Simulation summary

HSE06 (relaxed in HSE06) run on N on O's site in amorphous InGaZnO4, at an O site originally bonded to Ga at 1.83 Å, Ga at 1.85 Å, Zn at 1.96 Å (remark: a learned potential made the glass; not checked against measurements, and a related check on crystals missed; one site in one model) finished: effective correlation energy U = 0.80 eV